First-principles data

crystal & symmetry & functional & theoretical optical bandgap at the G0W0/BSE level [eV] & lowest direct exciton energy (G0W0+BSE) [eV] & theoretical excitonic binding energy entering the optical bandgap [eV] \\
\hline
KAlMo2O8 & P-3m1 & G0W0 with the Bethe-Salpeter equation (from r²SCAN) & 4.45 & 4.46 & 2.33 \\